First-principles data

Compound, System, Functional, Remark, Doublet–quartet electronic energy gap (E_D − E_Q) [eV]
gaseous Mo(MeCp)(NO)⁻, "quartet, anion of: (methylcyclopentadienyl)(nitrosyl)molybdenum", PBE0-D3(BJ)//ωB97X-D3(BJ), "the doublet is spin-contaminated, so the true gap may differ much", 0.41
gaseous TiCl(NH3), name: amminechlorotitanium, B2GP-PLYP-D3(BJ)//ωB97X-D3(BJ), a ground state's spin is unsure, 0.24
gaseous TiEtCl⁻, "quartet, rearranged, anion of: chloro(ethyl)titanium", PBE0-D3(BJ)//ωB97X-D3(BJ), "the doublet is spin-contaminated, so the true gap may differ much; a ground state's spin is unsure", 0.15
gaseous Mo(allyl)2⁺, "quartet, cation of: bis(allyl)molybdenum", B2GP-PLYP-D3(BJ)//ωB97X-D3(BJ), -, 0.09
gaseous CoH⁻, "quartet, anion of: cobalt monohydride", PBE0-D3(BJ)//ωB97X-D3(BJ), "the doublet is spin-contaminated, so the true gap may differ much; a ground state's spin is unsure", 0.30
gaseous CoCp(NH3)⁺, "quartet, cation of: ammine(cyclopentadienyl)cobalt", r2SCAN-D4//ωB97X-D3(BJ), "the doublet is spin-contaminated, so the true gap may differ much", 0.28
gaseous PtOF, name: fluorooxoplatinum, PBE0-D3(BJ)//ωB97X-D3(BJ), "the doublet is spin-contaminated, so the true gap may differ much; a ground state's spin is unsure", 0.05
gaseous MoCp2⁺, "quartet, cation of: bis(cyclopentadienyl)molybdenum", r2SCAN-D4//ωB97X-D3(BJ), "the doublet is spin-contaminated, so the true gap may differ much", 0.49
gaseous TiCpMe⁻, "quartet, anion of: (cyclopentadienyl)(methyl)titanium", PBE0-D3(BJ)//ωB97X-D3(BJ), "the doublet is spin-contaminated, so the true gap may differ much; a ground state's spin is unsure; more diffuse functions might bind the anion more", 0.18
gaseous IrHF2⁺, "quartet, cation of: difluorohydridoiridium", r2SCAN-D4//ωB97X-D3(BJ), "the doublet is spin-contaminated, so the true gap may differ much", 0.27
gaseous Ru(PH3)⁺, "quartet, cation of: (phosphine)ruthenium", r2SCAN-D4//ωB97X-D3(BJ), "the doublet is spin-contaminated, so the true gap may differ much", 0.59
gaseous NbFCl2⁻, "quartet, anion of: dichlorofluoroniobium", PBE0-D3(BJ)//ωB97X-D3(BJ), "the doublet is spin-contaminated, so the true gap may differ much", 0.41